When CO adsorbed on fluorinated anatase TiO2(101), with 5.2 terminal F and 5.2 bridging F per nm² (coverage 0.86 per nm², intact) is calculated with r2SCAN+rVV10, the shortest nonbonded C···Ti distance between adsorbate C and surface Ti is 3.88 angstrom and the largest-magnitude change in C-O bond length on adsorption (signed) is -0.001 angstrom.
When hexafluorobutadiene adsorbed on TiN(111), with a full layer of O in the places of the next N (molecular adsorption, coverage 1.08 nm⁻²) is calculated with r2SCAN+rVV10 (remark: an idealized termination), the shortest nonbonded C···Ti distance between adsorbate C and surface Ti is 3.66 angstrom.